Simulation summary

formula, space group, case, functional, remark, result
hexagonal La₂O₃, "P3̄m1, #164", "(101̄1) face, 11.8 Å film", r2SCAN, -, surface energy 1.31 J/m²
S₂Sb₄SeTe₃, "Cm, #8", "freestanding sheet, 2 layers", r²SCAN+D3(BJ), doubtful, electron effective mass 0.18 m_0